DFT results

- CaAg2In (P63/mmc), (10-10) surface, 8.2 Å film: r2SCAN+D4 surface energy per unit area 1.07 J m⁻²